Calculated properties

- NbTa3Si4 (space group Pmmm): SCAN (remark: doubtful: it includes the strain energy of another functional's geometry) formation energy per atom -0.2 eV atom⁻¹